Computed values

Crystal & Space group & Theory & Net magnetic moment [μB per atom] \\
\hline
CaHgC4 & P6/mmm & r2SCAN meta-GGA & 0.00 \\